Computed values

1. cubic rocksalt (B1) Ga0.75Sc0.25N with 2.08% yttrium substitution on the cation sublattice, cell and ions relaxed to zero stress, single Ga35Sc12YN48 SQS cell: r²SCAN+rVV10 effective number of nearest neighbors of Ga 5.9, average first-shell bond length of Ga 2.129 Å, effective number of nearest neighbors of Sc 5.9, average first-shell bond length of Sc 2.195 Å, effective number of nearest neighbors of Y 5.9, average first-shell bond length of Y 2.265 Å
2. wurtzite GaN with Zn on 16.7% of the cation sites and Ti on 16.7% of the cation sites, (0001) film at -2% biaxial strain, one quasi-random Ga32Zn8Ti8N48 cell: r²SCAN+rVV10 effective number of nearest neighbors of Ga 3.9, average first-shell bond length of Ga 1.928 Å, effective number of nearest neighbors of Zn 3.9, average first-shell bond length of Zn 2.001 Å, effective number of nearest neighbors of Ti 3.9, average first-shell bond length of Ti 1.911 Å